Relaxed structures from a DFT study of Ba on Al's site in GaAl7N8 (Cm)

They can include metastable forms and reference structures, such as a clean host or a free molecule. Learned potentials proposed many of the starting structures, and made any amorphous part.

A periodic cell (Al27BaGa4N32, charge -1), relaxed in r2SCAN with forces of up to 0.16 eV/Å left:
64
Lattice="-5.0094 -6.2314 -5.3961 5.0094 -6.2314 5.3961 -5.0098 -6.2314 5.3975" pbc="T T T"
Al -5.158 -7.832 -2.729
N -4.359 -9.305 -1.854
Al -2.446 -9.406 -1.841
Ba -2.621 -6.229 -1.8
Al -2.446 -3.054 -1.841
N -6.945 -9.271 -0.057
Ga -9.993 -12.461 0.005
N -6.914 -12.461 0.03
Ga -5.005 -9.319 -0.019
N -1.895 -9.318 -0.015
N -1.895 -3.142 -0.015
N -1.764 -6.23 0.447
N -4.37 -10.926 0.845
Al -2.514 -10.888 0.842
Al -7.472 -10.825 0.85
N 0.628 -10.876 0.942
N -4.383 -7.736 0.923
N 0.628 -1.584 0.942
N 0.633 -7.865 0.954
Al -2.465 -7.801 1.01
Al -2.466 -4.66 1.01
N 0.633 -4.595 0.954
N -6.707 -14.383 2.473
N -6.707 -10.54 2.474
N -2.019 -14.095 2.622
N -2.018 -10.828 2.622
Al -4.915 -14.069 2.655
Al -4.915 -10.854 2.655
Al -0.148 -10.858 2.668
Al -5.004 -7.776 2.713
Al 0.007 -7.802 2.715
Al 0.007 -4.659 2.715
N -1.878 -7.821 2.795
N -1.878 -4.639 2.794
N -4.378 -12.461 3.546
N 0.65 -9.386 3.543
N -4.396 -15.618 3.622
Al -2.537 -15.574 3.6
Al -2.325 -12.462 3.586
N -0.105 -12.461 3.601
N -4.396 -9.304 3.622
Al -2.537 -9.349 3.6
N -4.356 -6.23 3.566
Al -2.466 -6.23 3.616
N 0.591 -6.23 3.592
Al 2.493 -6.23 3.604
N -1.935 -9.42 5.339
Al -4.998 -15.576 5.401
Ga -4.928 -12.461 5.439
Ga 0.005 -9.373 5.378
Al -4.997 -9.347 5.4
Al -0.001 -6.23 5.39
N 3.082 -6.23 5.389
N -2.024 -12.462 5.489
Al -0.149 -12.461 5.458
Al -2.463 -7.866 6.246
N 0.639 -7.765 6.241
Al 2.495 -7.804 6.238
Al -2.517 -14.03 6.341
N 0.626 -10.956 6.319
Al -2.517 -10.893 6.341
N -1.884 -13.95 8.115
N -1.884 -10.973 8.115
Al 0.005 -10.915 8.109

A periodic cell (Al27BaGa4N32, charge +1), relaxed in r2SCAN with forces of up to 0.25 eV/Å left:
64
Lattice="-5.0094 -6.2314 -5.3961 5.0094 -6.2314 5.3961 -5.0098 -6.2314 5.3975" pbc="T T T"
Al -5.127 -7.803 -2.711
Ba -2.461 -6.524 -1.939
Al -2.482 -9.511 -1.809
N -4.36 -9.296 -1.848
N -4.827 -6.174 -1.764
Ga -10.004 -12.443 0.005
Al -5.002 -12.448 0.004
N -1.932 -12.437 -0.007
N -6.943 -9.299 -0.01
Ga -5.006 -9.311 -0.003
N -1.905 -9.303 -0.023
Ga 0.045 -6.206 0.047
N -1.892 -3.098 0.011
Al 0.006 -3.105 0.006
N -6.914 -12.466 0.054
N -1.868 -6.17 0.335
N -4.388 -10.91 0.886
Al -2.514 -10.884 0.871
N 0.613 -10.861 0.942
Al -7.513 -10.84 0.87
N 0.611 -7.824 0.942
N -4.396 -7.727 0.928
N 0.628 -4.601 0.944
Al -2.508 -7.79 0.998
Al -2.506 -4.595 0.998
N 0.629 -1.572 0.953
N -6.665 -14.554 2.386
Al -4.827 -14.119 2.635
N -6.817 -10.623 2.588
N -1.989 -14.021 2.683
N -1.978 -10.871 2.654
Al -4.958 -10.843 2.676
Al -0.091 -10.831 2.686
Al -5.009 -7.766 2.718
Al 0.004 -7.773 2.717
Al 0.005 -4.652 2.712
N -1.886 -7.791 2.759
N -1.876 -4.633 2.773
N -4.462 -12.477 3.538
N -4.373 -15.621 3.633
Al -2.505 -15.573 3.627
Al -2.493 -12.438 3.596
N -4.403 -9.311 3.615
Al -2.529 -9.347 3.569
N 0.629 -9.335 3.553
Al 2.519 -9.273 3.605
Al 2.486 -6.252 3.608
N -4.354 -6.232 3.578
Al -2.469 -6.213 3.618
N 0.588 -6.208 3.602
N -1.94 -9.433 5.315
Al -4.998 -15.563 5.407
N -1.987 -12.469 5.421
Ga 0.003 -9.354 5.377
Al -0.097 -12.432 5.469
Al -2.498 -7.885 6.152
N 0.66 -7.753 6.248
Al -2.518 -14.017 6.33
Al -2.51 -10.914 6.309
N 0.61 -10.917 6.337
Al 2.522 -7.766 6.259
N -1.89 -13.972 8.104
N -1.875 -11.002 8.086
Al 0.019 -10.923 8.119

A periodic cell (Al27BaGa4N32, charge +3), relaxed in r2SCAN with forces of up to 0.29 eV/Å left:
64
Lattice="-5.0094 -6.2314 -5.3961 5.0094 -6.2314 5.3961 -5.0098 -6.2314 5.3975" pbc="T T T"
Al -5.203 -7.835 -2.706
Al -7.541 -9.389 -1.772
N -4.45 -9.361 -1.824
Ba -2.389 -7.172 -1.756
N -4.829 -6.303 -1.77
Al -2.512 -3.232 -1.804
Al -2.786 -9.998 -1.42
Al -4.91 -12.431 0.011
Ga -0.049 -12.432 -0.014
N -6.85 -12.276 -0.009
Al -0.045 -9.307 0.013
N -6.977 -9.232 -0.034
N -1.892 -3.199 -0.035
Al -0.008 -3.164 -0.002
N -1.937 -9.357 0.074
Ga -5.056 -9.303 0.064
Ga 0.043 -6.215 0.096
N -1.846 -6.264 0.377
Al -7.666 -10.693 0.777
N -4.312 -10.898 0.871
N 0.538 -10.859 0.923
N 0.549 -1.572 0.939
Al -2.457 -10.939 1.022
N 0.602 -7.85 0.973
N -4.385 -7.75 0.963
Al -2.529 -4.69 0.952
N 0.622 -4.605 0.974
Al -2.503 -7.822 1.115
N -6.637 -12.432 1.543
N -6.777 -11.054 2.357
N -2.119 -14.054 2.655
Al -4.27 -13.984 2.671
Al -4.888 -10.94 2.664
Al -0.041 -10.936 2.738
Al -5.015 -7.823 2.727
Al -0.064 -4.716 2.69
N -1.927 -10.859 2.766
Al 0.012 -7.828 2.75
N -1.93 -4.65 2.758
N -1.886 -7.817 2.876
Al -2.539 -6.208 3.521
N -4.449 -15.567 3.617
N -4.329 -12.438 3.633
N -4.427 -9.373 3.615
N 0.635 -9.412 3.575
Al 2.507 -6.379 3.573
N -4.401 -6.242 3.577
N 0.617 -6.235 3.596
Al -2.344 -12.414 3.709
Al -2.536 -9.366 3.676
Ga -0.002 -9.363 5.413
N 3.041 -6.227 5.382
Al -0.058 -12.453 5.47
N -1.95 -12.42 5.535
N -1.963 -9.282 5.501
Al -2.65 -7.683 6.05
N 0.663 -7.766 6.239
Al 2.535 -7.843 6.167
Al -2.543 -13.983 6.341
Al -2.529 -10.866 6.388
N 0.589 -10.925 6.354
N -1.896 -14.145 8.111
Al -0.016 -10.897 8.12
N -1.903 -10.991 8.162

A periodic cell (Al27BaGa4N32, charge +3, atomic moments summing to 2.8 μB), relaxed in r2SCAN:
64
Lattice="-5.0094 -6.2314 -5.3961 5.0094 -6.2314 5.3961 -5.0098 -6.2314 5.3975" pbc="T T T"
Al -5.141 -7.873 -2.755
Al -2.5 -9.475 -1.786
N -4.369 -9.309 -1.847
N -4.928 -6.23 -1.792
Ba -2.512 -6.23 -1.777
N -6.911 -12.461 0.032
N -6.941 -9.3 -0.028
Ga -5.003 -9.329 -0.015
N -1.898 -9.322 -0.011
N -1.898 -3.137 -0.011
N -1.783 -6.23 0.487
Al -7.532 -10.857 0.773
N -4.367 -10.924 0.863
Al -2.502 -10.912 0.85
N 0.612 -10.88 0.932
N 0.634 -7.854 0.945
N -4.386 -7.742 0.915
N 0.634 -4.606 0.945
N 0.612 -1.58 0.932
Al -2.515 -7.884 1.035
Al -2.515 -4.575 1.035
N -6.738 -14.4 2.468
N -6.738 -10.523 2.469
Al -4.854 -14.086 2.648
Al -4.854 -10.837 2.648
Al -0.131 -10.819 2.641
N -2.002 -14.031 2.669
N -2.002 -10.891 2.669
Al -4.99 -7.768 2.718
Al 0.019 -7.79 2.717
Al 0.019 -4.67 2.717
N -1.869 -7.816 2.772
N -1.869 -4.644 2.772
N 0.64 -9.382 3.549
N -4.391 -15.609 3.611
Al -2.52 -15.573 3.611
N -4.491 -12.461 3.552
Al -2.519 -12.461 3.588
N -4.391 -9.313 3.611
Al -2.519 -9.35 3.611
Al 2.509 -9.217 3.61
N -4.352 -6.23 3.565
Al -2.468 -6.23 3.608
N 0.601 -6.23 3.592
Al 2.495 -6.23 3.589
Al -4.999 -15.572 5.393
N -2.005 -12.461 5.41
Al -4.999 -9.351 5.392
N -1.932 -9.391 5.368
Ga 0.006 -9.362 5.381
Ga -5.007 -6.23 5.382
Al 0.012 -6.23 5.388
N 3.074 -6.23 5.372
Ga -4.866 -12.461 5.472
Al -0.134 -12.461 5.51
Al -2.523 -7.834 6.169
Al 2.507 -7.779 6.246
Al -2.507 -14.034 6.323
Al -2.507 -10.889 6.322
N 0.623 -10.95 6.311
N 0.642 -7.767 6.259
N -1.871 -13.972 8.09
N -1.871 -10.951 8.09
Al 0.02 -10.923 8.114

A periodic cell (Al27BaGa4N32, atomic moments summing to 0.7 μB), relaxed in r2SCAN with forces of up to 0.19 eV/Å left:
64
Lattice="-5.0094 -6.2314 -5.3961 5.0094 -6.2314 5.3961 -5.0098 -6.2314 5.3975" pbc="T T T"
Al -5.151 -7.807 -2.715
N -4.364 -9.297 -1.854
Ba -2.514 -6.41 -1.859
Al -2.479 -9.474 -1.81
N -4.952 -6.209 -1.783
N -6.914 -12.46 0.043
Ga -10.001 -12.449 0.007
Al -5.005 -12.448 -0.004
N -1.932 -12.444 -0.009
N -6.948 -9.284 -0.036
Ga -5.009 -9.309 -0.009
N -1.9 -9.303 -0.017
N -1.897 -3.116 -0.002
Al 0.004 -3.111 0.004
N -1.813 -6.198 0.403
N -4.378 -10.914 0.865
Al -2.513 -10.883 0.862
N 0.619 -10.867 0.941
Al -7.494 -10.828 0.868
N 0.622 -7.842 0.948
N -4.388 -7.73 0.928
N 0.623 -1.578 0.949
Al -2.487 -7.789 1.014
Al -2.489 -4.627 1.001
N 0.631 -4.594 0.952
N -6.669 -14.508 2.399
N -6.764 -10.596 2.532
Al -4.839 -14.09 2.642
N -1.995 -10.847 2.641
N -2.014 -14.056 2.65
Al -0.111 -10.857 2.684
Al -4.943 -10.84 2.663
Al -5.009 -7.772 2.716
Al 0.006 -7.786 2.716
Al 0 -4.653 2.712
N -1.881 -7.806 2.784
N -1.882 -4.63 2.785
N -4.424 -12.465 3.546
N 0.64 -9.358 3.544
N -4.393 -15.62 3.625
Al -2.525 -15.57 3.615
Al -2.413 -12.448 3.592
N -4.397 -9.306 3.621
Al -2.532 -9.349 3.587
Al 2.543 -9.29 3.574
N -4.355 -6.233 3.576
Al -2.467 -6.218 3.615
N 0.59 -6.215 3.595
Al 2.49 -6.24 3.603
N -1.935 -9.426 5.333
Al -4.996 -15.568 5.407
Ga 0.01 -9.367 5.369
N -2.006 -12.465 5.455
Ga -4.945 -12.446 5.452
Al -0.119 -12.447 5.451
Al -2.496 -7.87 6.172
N 0.645 -7.757 6.239
Al 2.507 -7.782 6.244
Al -2.516 -14.022 6.337
Al -2.515 -10.908 6.323
N 0.615 -10.935 6.329
N -1.889 -13.961 8.112
N -1.878 -10.98 8.1
Al 0.015 -10.927 8.114

A periodic cell (Al27BaGa4N32, charge +2, atomic moments summing to 2.1 μB), relaxed in r2SCAN with forces of up to 0.30 eV/Å left:
64
Lattice="-5.0094 -6.2314 -5.3961 5.0094 -6.2314 5.3961 -5.0098 -6.2314 5.3975" pbc="T T T"
Al -5.131 -7.875 -2.752
Al -2.485 -9.469 -1.804
N -4.366 -9.315 -1.843
N -4.934 -6.23 -1.794
Ba -2.467 -6.234 -1.816
N -6.945 -9.285 -0.051
N -6.913 -12.46 0.044
Al -5.004 -12.46 0.002
Ga -5.011 -9.332 -0.013
N -1.893 -9.331 -0.011
N -1.895 -3.128 -0.012
N -1.783 -6.233 0.501
Al -7.505 -10.834 0.812
N -4.367 -10.923 0.867
Al -2.502 -10.912 0.857
N 0.621 -10.879 0.931
N 0.629 -7.852 0.948
N -4.387 -7.743 0.916
N 0.628 -4.607 0.946
N 0.62 -1.579 0.933
Al -2.512 -7.885 1.032
Al -2.511 -4.577 1.028
N -6.751 -14.414 2.483
N -6.757 -10.527 2.491
Al -4.899 -14.095 2.647
Al -4.913 -10.82 2.645
Al -0.117 -10.816 2.643
N -1.994 -14.027 2.666
N -1.99 -10.895 2.67
Al -5 -7.768 2.716
Al 0.021 -7.792 2.724
Al 0.02 -4.667 2.723
N -1.868 -7.811 2.774
N -1.869 -4.649 2.77
N -4.502 -12.458 3.545
N -4.39 -15.615 3.608
Al -2.521 -15.571 3.601
Al -2.539 -12.461 3.581
Al -2.519 -9.352 3.604
N 0.645 -9.375 3.552
N -4.387 -9.308 3.612
Al 2.531 -9.231 3.583
N -4.349 -6.231 3.563
Al -2.467 -6.229 3.625
N 0.594 -6.228 3.6
Al 2.491 -6.229 3.598
Al -4.992 -15.577 5.391
N -2.002 -12.461 5.399
N -1.933 -9.405 5.353
Ga 0.003 -9.359 5.38
Al -4.995 -9.344 5.391
Ga -4.999 -6.228 5.382
N 3.078 -6.228 5.38
Ga -4.87 -12.462 5.464
Al -0.128 -12.463 5.502
Al -2.502 -7.852 6.198
Al 2.506 -7.779 6.248
Al -2.506 -14.031 6.319
Al -2.508 -10.893 6.32
N 0.622 -10.949 6.31
N 0.639 -7.768 6.264
N -1.878 -13.947 8.087
N -1.876 -10.971 8.086
Al 0.013 -10.927 8.111

A periodic cell (Al27BaGa4N32, charge -1), relaxed in r2SCAN with forces of up to 0.15 eV/Å left:
64
Lattice="-5.0094 -6.2314 -5.3961 5.0094 -6.2314 5.3961 -5.0098 -6.2314 5.3975" pbc="T T T"
Al -4.989 -7.763 -2.713
N -4.368 -9.339 -1.908
Al -2.507 -9.331 -1.861
N -4.4 -6.206 -1.8
Al -2.469 -6.233 -1.7
Al -2.444 -3.111 -1.699
N -6.784 -8.988 -0.224
N -2.023 -9.266 -0.081
Ga -4.936 -9.321 -0.034
Al -0.148 -9.297 -0.04
Al -4.998 -6.221 0.015
Ga -0.004 -6.242 0.009
Al 0.013 -3.106 0.013
N -1.943 -6.255 0.092
N -1.882 -3.083 0.093
Ba -7.649 -10.916 0.914
N -4.385 -10.941 0.92
Al -2.322 -10.896 0.898
N -0.127 -10.875 0.917
N 0.64 -7.861 0.903
Al -2.536 -7.798 0.91
N -4.389 -7.726 0.943
Al -2.481 -4.666 0.927
N 0.614 -4.644 0.916
N 0.651 -1.555 0.905
N -1.865 -13.951 2.64
N -1.871 -7.867 2.637
N -6.901 -13.986 2.685
Al -5.002 -14.017 2.702
Al -5.001 -7.789 2.701
Al 0.018 -7.821 2.681
N -1.895 -4.668 2.725
Al 0.001 -4.672 2.692
Al -4.907 -10.909 2.767
N -2.027 -10.901 2.8
Al -0.158 -10.902 2.765
N -6.705 -10.908 3.145
Al -2.474 -15.499 3.529
Al -2.437 -6.311 3.533
N 0.623 -6.239 3.519
Al 2.489 -6.24 3.535
N -4.403 -15.581 3.61
N -4.354 -12.517 3.596
Al -2.494 -12.483 3.638
N 0.646 -9.375 3.555
N -4.388 -9.294 3.63
Al -2.521 -9.327 3.632
N -4.359 -6.231 3.569
N -1.699 -6.597 5.171
N 2.945 -6.29 5.32
Ga 4.879 -6.289 5.348
N -1.881 -12.398 5.42
N -1.937 -9.413 5.412
Ga 0.001 -9.356 5.406
Al 0.1 -6.283 5.356
Al -2.465 -13.955 6.267
Al -2.504 -10.91 6.315
N 0.642 -10.935 6.327
Al -2.451 -7.847 6.261
N 0.636 -7.8 6.343
Al 2.491 -7.78 6.308
N -1.891 -14.042 8.084
N -1.87 -10.906 8.094
Al 0.032 -10.907 8.103

A periodic cell (Al27BaGa4N32, charge +1), relaxed in r2SCAN with forces of up to 0.11 eV/Å left:
64
Lattice="-5.0094 -6.2314 -5.3961 5.0094 -6.2314 5.3961 -5.0098 -6.2314 5.3975" pbc="T T T"
Al -4.99 -7.756 -2.692
N -4.38 -9.327 -1.865
Al -2.501 -9.334 -1.829
N -4.412 -6.201 -1.79
Al -2.507 -6.214 -1.73
N -6.888 -9.023 -0.128
Ga -4.97 -9.293 -0.018
N -1.985 -9.318 -0.039
Al -0.095 -9.262 -0.02
Ga -0.006 -6.213 0.009
Al 0.01 -3.102 0.01
N -1.948 -6.234 0.055
N -1.879 -3.086 0.068
Ba -7.486 -11.153 0.682
N -4.472 -10.953 0.905
Al -2.51 -10.877 0.911
N 0.207 -10.803 0.949
Al -2.523 -7.795 0.884
N 0.616 -7.808 0.918
N -4.391 -7.73 0.944
Al -2.482 -4.657 0.926
N 0.609 -4.624 0.931
N 0.637 -1.545 0.914
N -1.875 -7.879 2.623
N -6.91 -13.985 2.684
Al -5.003 -14.002 2.709
N -1.865 -13.974 2.685
N -1.972 -10.909 2.721
Al -5.009 -7.786 2.713
Al 0.016 -7.806 2.689
Al 0.008 -4.661 2.707
Al -4.969 -10.893 2.762
Al -0.085 -10.874 2.776
N -1.899 -4.674 2.759
N -6.818 -10.868 2.992
Al -2.478 -6.338 3.445
Al -2.52 -15.502 3.533
N 0.638 -6.23 3.537
N -4.417 -15.565 3.616
N -4.374 -12.475 3.582
Al -2.494 -12.463 3.624
Al -2.514 -9.357 3.601
N -4.392 -9.311 3.619
N 0.63 -9.336 3.583
N -4.366 -6.222 3.591
Al 2.512 -6.21 3.559
Al 2.529 -9.31 3.669
N -1.664 -6.775 5.104
Al 0.182 -6.334 5.341
N -1.886 -12.415 5.409
Al 0.011 -12.441 5.417
N -1.928 -9.444 5.384
Ga 0.018 -9.366 5.421
N 2.971 -6.223 5.384
Ga 4.899 -6.245 5.383
Al -2.514 -13.922 6.331
Al -2.513 -10.927 6.322
N 0.645 -10.937 6.346
Al -2.493 -7.951 6.304
Al 2.525 -7.79 6.33
N 0.663 -7.804 6.357
N -1.89 -14.004 8.114
N -1.877 -10.89 8.099
Al 0.02 -10.892 8.11

A periodic cell (Al27BaGa4N32, charge +3, atomic moments summing to 2.8 μB), relaxed in r2SCAN:
64
Lattice="-5.0094 -6.2314 -5.3961 5.0094 -6.2314 5.3961 -5.0098 -6.2314 5.3975" pbc="T T T"
Al -4.993 -7.774 -2.707
Al -2.491 -9.36 -1.851
N -4.361 -9.34 -1.89
N -4.409 -6.215 -1.8
Al -2.527 -6.318 -1.678
N -6.803 -8.95 -0.242
Ga -4.875 -9.289 -0.051
Al -0.126 -9.255 -0.063
N -1.999 -9.336 -0.031
Al -4.988 -6.214 0.024
N -1.927 -6.253 0.068
N -1.873 -3.095 0.068
Ba -7.522 -10.907 0.919
N -4.503 -10.939 0.917
Al -2.528 -10.898 0.898
N 0.087 -10.869 0.923
N 0.633 -7.857 0.909
Al -2.511 -7.801 0.922
N -4.377 -7.734 0.938
Al -2.48 -4.67 0.919
N 0.625 -4.643 0.919
N 0.632 -1.555 0.913
N -6.903 -13.993 2.691
Al -5.001 -14.011 2.696
N -1.868 -13.979 2.669
N -2.005 -10.901 2.713
Al -5.002 -7.798 2.7
N -1.869 -7.838 2.67
Al 0.019 -7.811 2.685
N -1.894 -4.67 2.732
Al 0.012 -4.675 2.691
Al -4.851 -10.906 2.787
Al -0.133 -10.904 2.814
N -6.739 -10.911 3.172
Al -2.534 -15.526 3.45
Al -2.504 -6.283 3.459
N 0.625 -6.243 3.539
Al 2.501 -6.219 3.541
N -4.418 -15.581 3.604
N -4.356 -12.501 3.587
Al -2.488 -12.483 3.618
N 0.637 -9.368 3.551
N -4.387 -9.312 3.626
Al -2.512 -9.326 3.614
N -4.384 -6.228 3.568
Al 2.508 -9.261 3.721
N -1.734 -6.618 5.164
Al 0.161 -6.301 5.343
Ga 4.888 -6.316 5.335
Ga -4.996 -12.461 5.411
N -1.872 -12.417 5.394
N -1.923 -9.39 5.388
Ga 0.018 -9.369 5.417
Al -4.987 -9.347 5.415
N 2.957 -6.235 5.364
Al -2.514 -13.883 6.321
Al -2.499 -10.907 6.303
N 0.649 -10.938 6.329
Al -2.508 -7.914 6.319
N 0.643 -7.792 6.333
Al 2.507 -7.785 6.315
N -1.893 -14.041 8.088
N -1.877 -10.908 8.08
Al 0.009 -10.906 8.09

A periodic cell (Al27BaGa4N32, atomic moments summing to 0.7 μB), relaxed in r2SCAN with forces of up to 0.18 eV/Å left:
64
Lattice="-5.0094 -6.2314 -5.3961 5.0094 -6.2314 5.3961 -5.0098 -6.2314 5.3975" pbc="T T T"
Al -4.992 -7.755 -2.701
N -4.374 -9.33 -1.886
Al -2.504 -9.332 -1.839
N -4.408 -6.203 -1.791
Al -2.49 -6.218 -1.711
Al -2.464 -3.103 -1.72
N -6.831 -8.993 -0.185
N -2.004 -9.294 -0.054
Ga -4.954 -9.294 -0.027
Al -0.118 -9.288 -0.022
Ga -0.004 -6.228 0.011
Al 0.008 -3.103 0.011
N -1.944 -6.244 0.079
N -1.882 -3.083 0.078
Ba -7.546 -11.05 0.767
N -4.439 -10.943 0.913
Al -2.446 -10.883 0.907
N 0.064 -10.844 0.932
Al -2.527 -7.796 0.901
N 0.629 -7.832 0.908
N -4.387 -7.725 0.948
Al -2.481 -4.659 0.926
N 0.61 -4.632 0.925
N 0.642 -1.549 0.909
N -1.871 -7.872 2.638
N -6.904 -13.984 2.688
Al -5 -14.009 2.709
N -1.866 -13.959 2.658
Al -5.008 -7.789 2.708
Al 0.022 -7.816 2.68
N -1.897 -4.668 2.746
Al 0.005 -4.663 2.7
Al -4.948 -10.901 2.772
N -2 -10.905 2.756
Al -0.118 -10.889 2.761
N -6.766 -10.895 3.062
Al -2.498 -15.492 3.531
Al -2.468 -6.322 3.473
N 0.628 -6.235 3.526
Al 2.5 -6.224 3.546
N -4.411 -15.571 3.614
N -4.363 -12.494 3.591
Al -2.492 -12.471 3.633
N 0.634 -9.355 3.571
N -4.391 -9.303 3.626
Al -2.52 -9.347 3.617
N -4.366 -6.228 3.585
N -1.66 -6.726 5.119
Al 0.167 -6.311 5.348
N -1.884 -12.401 5.416
Al 0.01 -12.445 5.416
N -1.932 -9.426 5.399
Ga 0.012 -9.365 5.413
Ga 4.88 -6.26 5.371
N 2.95 -6.25 5.355
Al -2.489 -13.938 6.297
Al -2.509 -10.917 6.319
N 0.644 -10.936 6.341
Al -2.48 -7.913 6.296
Al 2.509 -7.784 6.317
N 0.65 -7.805 6.351
N -1.893 -14.021 8.101
N -1.875 -10.896 8.098
Al 0.024 -10.898 8.11

A periodic cell (Al27BaGa4N32, charge +2, atomic moments summing to 0.7 μB), relaxed in r2SCAN with forces of up to 0.26 eV/Å left:
64
Lattice="-5.0094 -6.2314 -5.3961 5.0094 -6.2314 5.3961 -5.0098 -6.2314 5.3975" pbc="T T T"
Al -4.994 -7.773 -2.708
N -4.362 -9.338 -1.887
Al -2.49 -9.358 -1.848
N -4.406 -6.211 -1.803
Al -2.519 -6.314 -1.679
N -6.826 -8.95 -0.222
Ga -4.918 -9.278 -0.053
Al -0.111 -9.255 -0.061
N -1.99 -9.341 -0.033
Al -4.992 -6.21 0.02
Ga 0.011 -6.232 0.02
N -1.93 -6.248 0.074
N -1.871 -3.096 0.075
Ba -7.466 -10.921 0.889
N -4.518 -10.941 0.911
Al -2.55 -10.899 0.888
N 0.093 -10.865 0.919
Al -2.514 -7.805 0.913
N 0.632 -7.848 0.913
N -4.379 -7.729 0.935
Al -2.48 -4.669 0.936
N 0.616 -4.642 0.926
N 0.638 -1.556 0.915
N -1.874 -7.855 2.648
N -6.902 -13.998 2.688
Al -4.999 -14.014 2.693
N -1.866 -13.966 2.655
N -2 -10.901 2.698
Al -4.999 -7.791 2.698
Al 0.011 -7.81 2.686
N -1.896 -4.671 2.743
Al 0.007 -4.675 2.701
Al -4.863 -10.907 2.786
Al -0.127 -10.898 2.805
N -6.741 -10.908 3.19
Al -2.515 -15.511 3.482
Al -2.48 -6.305 3.493
N 0.626 -6.244 3.54
Al 2.501 -6.22 3.545
N -4.412 -15.579 3.601
N -4.36 -12.501 3.591
Al -2.486 -12.479 3.614
N 0.637 -9.365 3.554
N -4.392 -9.311 3.626
Al -2.511 -9.33 3.61
N -4.375 -6.227 3.566
Al 2.513 -9.263 3.72
N -1.746 -6.625 5.179
Al 0.11 -6.319 5.338
Ga 4.902 -6.314 5.333
N -1.876 -12.402 5.391
N -1.929 -9.418 5.384
Ga 0.007 -9.366 5.415
Al -4.985 -9.342 5.421
N 2.969 -6.23 5.363
Al -2.504 -13.896 6.303
Al -2.506 -10.912 6.309
N 0.649 -10.934 6.327
Al -2.489 -7.906 6.291
N 0.646 -7.796 6.333
Al 2.509 -7.781 6.312
N -1.891 -14.034 8.088
N -1.874 -10.908 8.084
Al 0.017 -10.905 8.09

A periodic cell (Al27BaGa4N32, charge -1), relaxed in r2SCAN with forces of up to 0.14 eV/Å left:
64
Lattice="-5.0094 -6.2314 -5.3961 5.0094 -6.2314 5.3961 -5.0098 -6.2314 5.3975" pbc="T T T"
Al -4.969 -7.847 -2.659
N -4.361 -9.409 -1.862
Al -2.481 -9.356 -1.82
Al -2.427 -6.283 -1.765
Al -2.383 -3.062 -1.76
N -4.225 -6.593 -1.581
Ga -5.013 -9.314 -0.052
N -1.949 -12.44 -0.008
N -1.888 -9.371 -0.003
N -6.929 -9.293 -0.039
Al -4.964 -6.311 0.054
N -1.926 -6.239 0.067
Ga -0.013 -6.239 0.064
N -1.873 -3.108 0.077
Al -0.006 -3.1 0.062
Al -7.405 -10.907 0.838
N -4.533 -10.931 0.831
Al -2.665 -10.901 0.846
N 0.618 -7.853 0.936
Al -2.485 -7.818 0.92
Al -2.507 -4.67 0.909
N 0.644 -4.638 0.923
N 0.617 -1.558 0.936
N -4.364 -7.827 0.98
N -6.887 -14.056 2.671
Al -5.031 -14.014 2.685
N -1.876 -13.986 2.712
N -6.91 -10.908 2.706
Al -4.858 -10.907 2.708
N -2.588 -10.896 2.696
Ba -0.103 -10.883 2.694
Al -5.028 -7.782 2.695
N -1.871 -7.828 2.716
Al 0.043 -7.721 2.735
N -1.899 -4.667 2.701
Al -0.003 -4.665 2.683
N -4.401 -15.55 3.498
N -4.363 -6.251 3.474
Al -2.51 -15.566 3.577
N -4.508 -12.53 3.635
Al -2.639 -12.501 3.624
Al -2.667 -9.301 3.622
Al -2.484 -6.239 3.583
N 0.607 -6.157 3.572
Al 2.499 -6.222 3.575
N -4.544 -9.277 3.67
N 0.838 -8.959 3.79
Al -4.966 -15.569 5.289
Ga -4.983 -6.233 5.303
N -1.889 -12.461 5.378
N -1.948 -9.349 5.374
Ga 0.029 -9.273 5.444
N -1.872 -6.285 5.362
Al -0.003 -6.25 5.352
N -4.189 -17.102 5.865
Al -2.496 -14.019 6.297
Al -2.474 -10.908 6.292
N 0.609 -10.937 6.286
Al -2.499 -7.785 6.297
Al 2.517 -7.766 6.314
N 0.638 -7.686 6.366
N -1.872 -13.971 8.065
N -1.87 -10.909 8.084
Al 0.023 -10.906 8.073

A periodic cell (Al27BaGa4N32, charge +1), relaxed in r2SCAN:
64
Lattice="-5.0094 -6.2314 -5.3961 5.0094 -6.2314 5.3961 -5.0098 -6.2314 5.3975" pbc="T T T"
Al -5.017 -7.965 -2.695
N -4.363 -9.453 -1.83
Al -2.476 -9.379 -1.828
Al -2.423 -3.06 -1.783
Al -2.344 -6.343 -1.749
N -4.196 -6.782 -1.502
N -1.962 -12.44 -0.014
Ga -5.016 -9.355 -0.017
N -6.943 -9.314 -0.031
N -1.909 -9.345 -0.022
Ga 0.007 -6.216 0.033
N -1.896 -3.106 0.033
Al -0.009 -3.108 0.032
Al -5.009 -6.347 0.145
N -1.916 -6.242 0.055
Al -7.449 -10.898 0.84
Al -2.609 -10.883 0.84
N -4.489 -10.951 0.894
Al -2.497 -7.815 0.92
N 0.613 -7.818 0.907
Al -2.505 -4.669 0.897
N 0.63 -4.63 0.92
N 0.604 -1.556 0.94
N -4.377 -7.854 1.003
N -6.871 -14.074 2.661
Al -5.005 -14.028 2.658
N -1.889 -13.99 2.704
N -6.986 -10.933 2.715
Al -5.007 -10.895 2.697
N -2.306 -10.858 2.667
Al -5.028 -7.793 2.726
N -1.902 -7.795 2.705
Al -0.016 -7.715 2.676
N -1.908 -4.66 2.689
Al -0.015 -4.701 2.678
Ba 0.074 -11.166 2.858
N -4.406 -15.557 3.522
N -4.378 -6.236 3.51
Al -2.52 -15.573 3.579
N -4.484 -12.474 3.569
Al -2.612 -12.483 3.605
N -4.508 -9.328 3.639
Al -2.616 -9.295 3.6
Al -2.494 -6.225 3.579
N 0.596 -6.196 3.581
Al 2.492 -6.219 3.57
N 0.72 -9.049 3.671
Al -5.015 -15.527 5.308
N -1.895 -12.462 5.367
N -1.966 -9.343 5.369
Ga -0.018 -9.297 5.428
N -1.902 -6.254 5.372
Al -0.012 -6.243 5.364
N -4.299 -17.055 5.998
Al -2.51 -14.023 6.292
N 0.605 -10.952 6.26
Al -2.491 -10.901 6.287
Al -2.505 -7.783 6.29
Al 2.513 -7.769 6.292
N 0.633 -7.727 6.315
N -1.886 -13.986 8.071
N -1.873 -10.92 8.069
Al 0.015 -10.903 8.07
Ga -0.014 -12.459 10.715
